First-principles data

1. hexagonal lanthana (P-3m1, #164), Hf–vacancy defect pair (HfLa–VLa), charge -1, spin 1/2, about C1 symmetry, nucleus: La with 7 O at 2.35 to 2.77 Å, 2.5 Å from the atom with the most spin: r²SCAN on HSE06 geometries (remark: this charge is never the stable one; not fully relaxed) spin density integrated over the atom's Voronoi cell 0.012 electrons
2. pristine Ta(110) surface, reaction HfCl4 → HfCl3* + Cl* (dissociative adsorption), 1.23 nm² cell: r²SCAN+rVV10 (remark: not checked against measurements) adsorption energy before reaction (negative if bound) -3.18 eV, reaction energy with the separated reactants as the zero of energy, to the product -3.66 eV
3. Si(100)-(2×1):H,OH with one of each on every dimer and all OH along the same edge of the row, Br atom (bonded to Ti; one of 4 alike) of intact adsorbed TiBr4, coverage 0.85 per nm²: r²SCAN on r²SCAN+rVV10 geometries (remark: the surface is metastable, as it has a lower form) Q_Bader of Br (ground state) -0.50 e, spread of the Br 3d5/2 initial-state shifts across like atoms (highest minus lowest) 0.38 eV
4. PZT 50/50 (R3m, #160), Li interstitial defect (Li_i): r²SCAN with HSE06 band edges (remark: a lower state may be missing; a further charge may be stable) only stable charge state q 1 e
5. GeO2 in the amorphous state, one H2O molecule, at one cell's lowest site, centred 2.51 Å from the nearest atom of the undisturbed glass, closest contact H to O 1.62 Å: r²SCAN+rVV10 (remark: not checked against measurements; a learned potential made the glass) solution energy (relative to the free gas, negative if bound) -1.01 eV, solution-energy zero-point correction ΔE_ZPE 0.12 eV
6. Mg at the Σ13 (510) symmetric tilt grain boundary about [001] in fcc Al, substituting for Al 2.3 Å from the boundary plane, one solute atom per 1.22 nm²: r2SCAN meta-GGA (remark: this method missed its lab check) impurity segregation energy with respect to the substitutional position in bulk Al (negative = attractive) -0.12 eV
7. gas-phase reaction WF6 + Si(OH)(OSiH3)3 → W(OH)F5 + SiF(OSiH3)3, second reactant: a molecular model of a lone silanol; surface modeled: silica: ωB97X-D3(BJ) activation entropy at 298 K and 1 bar relative to the separated reactants on the singlet surface -215.7 J/(mol K), zero-point vibrational energy contribution to the enthalpy of activation from separated reactants along the singlet path 8.4 kJ/mol
8. diniobium nitride (P-31m, #162), Mn interstitial defect (Mn_i): r2SCAN meta-GGA (remark: not checked against measurements; it pushes an atom of N off its site) solution energy of Mn relative to bulk Mn 4.82 eV
9. additional platinum atom in the amorphous Ru50Ta50 matrix, relaxed from the largest voids, mean over sites: RPBE on r²SCAN geometries (remark: not checked against measurements; a learned potential made the glass) solution energy referenced to bulk Pt -0.49 eV, insertion energy at the transition state of the easiest hop, with respect to bulk Pt 0.84 eV
10. OH-terminated m-HfO2(001) (7.6 bridging OH nm⁻²), C atom (in C4HF6; bonded to 2 C and F) of reacted hexafluorobutadiene (turned into C4HF6 (with H from the slab, on Hf and O)), coverage 0.95 per nm²: PBEsol ΔSCF on r²SCAN+rVV10 geometries (remark: its lab check passed, but had no case like this; other products may be lower) C 1s BE (vs. E_vac of the adsorbate-free surface, one-point calibration to experiment) 293.08 eV
11. isolated Re adatom on the clean (010) surface of NiSi (space group Pnma, shortest axis b): transition-state theory on RPBE with r²SCAN+rVV10's prefactor (remark: the same calculation in r2SCAN+rVV10 missed its lab check on barriers; probably depends on the cell's size; the thin slab distorts; the surface is metastable, as it has a lower form) adatom hop rate per path along the easy diffusion direction at 25 °C 3.7e-28 s⁻¹, adatom hop rate per path along the easy diffusion direction at 100 °C 4.5e-20 s⁻¹, adatom hop rate per path along the easy diffusion direction at 250 °C 7.5e-11 s⁻¹, adatom hop rate per path along the easy diffusion direction at 400 °C 9.7e-06 s⁻¹
12. gallium arsenide, C–Ga defect pair (CAs–GaAs), charge 0, spin 1/2, about Cs symmetry, nucleus: Ga with 4 As at 2.45 to 2.46 Å, 6.17 Å from the atom with the most spin, mean of 2 alike: HSE06 hybrid DFT (remark: probably depends on the cell's size; the isotropic part lacks core polarization) ⁶⁹Ga principal hyperfine coupling constant (smallest in magnitude) 7.61 MHz, middle principal value of A(⁶⁹Ga) by magnitude 8.36 MHz, largest-magnitude principal value of the ⁶⁹Ga hyperfine tensor 26.5 MHz